LiPO3 (P212121); HSE06; calculated band gap 7.7 eV
Zn3VSiN5 (P1); an optimally tuned hybrid with spin-orbit coupling; calculated band gap 3.0 eV